Computed values

According to EAM (force field), TaWAl$_6$ in Cmmm, No. 65 has a mixing energy relative to TaAl$_3$ and WAl$_3$ in the I4/mmm structure of 2.457 meV/atom.